DFT results

Compound & Case & Method & Remark & Length of the new H-S bond in the product [Å] \\
\hline
clean copper (111) surface & reaction C6H13S* → C6H12 + SH* at a full inhibitor layer of hexanethiol (bound by HexSH → C6H13S* + ½ H2; 6.1 per nm²), 1.48 nm² supercell & r2SCAN+rVV10 & - & 1.36 \\
a-SiO$_2$ in the dried state (surface concentration of free OH: 1.4/nm²) with Si sites that are strained and exposed & reaction C4H9S* → C4H8 + SH* at a full inhibitor layer of butanethiol (bound by BuSH → C4H9S* + H*; 0.7 per nm²), 1.45 nm² supercell & r2SCAN+rVV10 & one patch of a glass that a learned potential made; the slab has a lower form & 1.35 \\